Calculated properties

[RPBE-D3//r²SCAN+rVV10] ZrCp(NMe2)3 adsorbed on fluorinated bixbyite In2O3(111), with 3.4 bridging F per nm², undissociated, 0.56 molecules/nm² (remark: not checked against measurements; a bond of the surface opens): adsorption energy (negative if bound) = -1.95 eV
[CCSD(T)//ωB97X-D3(BJ)] gas-phase dissociation GaMePh → GaMe + Ph (remark: not checked against measurements): 0 K bond dissociation energy = 1.89 eV